{"formula": "RuO₃(OH)* dissociation into RuO₃* and OH* on Ru(0001)", "xc": "RPBE//rev-vdW-DF2", "remark": "this method puts whole depositions too far uphill", "Δ_rE for separately adsorbed species [eV]": -0.70}
{"formula": "splitting of surface-bound AlH₂(N(CH₃)₂) into surface-bound AlH₂ and N(CH₃)₂ fragments on the (110) face of molybdenum", "xc": "optB88-vdW//rev-vdW-DF2", "remark": "this method puts whole depositions too far uphill", "Δ_rE for separately adsorbed species [eV]": -0.02}